Compound & System & Method & Remark & Result \\
\hline
•N≡Ga2Al dangling bond with an added F, near the interface of Si₃N₄ on polar-face Al₀.₂₅Ga₀.₇₅N & 1.1 Å inside Al₀.₂₅Ga₀.₇₅N from interface 2, Si₃N₄/Al₀.₂₅Ga₀.₇₅N on the (0001̄) N face & HSE06 & one site in one model; a metastable level; a lower structure may be missing; a nearby site is lower; a lower state of another sort isn't counted; involves a charge at which the stack's own anions bond to each other; the carrier is trapped on other atoms nearby; this method missed its lab check & transition level above valence band of Al0.25Ga0.75N (+4/+3) 2.61 eV \\
an N vacancy near the interface of Al2O3 on Al0.25Ga0.75N(0001) & 1.5 Å into the Al0.25Ga0.75N from interface 1, the Ga face, (0001), of Al0.25Ga0.75N against Al2O3 & r2SCAN & one site in one model; the defect moves or rebonds away from this site; includes a wider rearrangement of the stack; a lower state of another sort isn't counted; an unsure charge correction; the same calculation in HSE06 missed its lab check & transition level above valence band of Al0.25Ga0.75N (+3/+1) 1.36 eV \\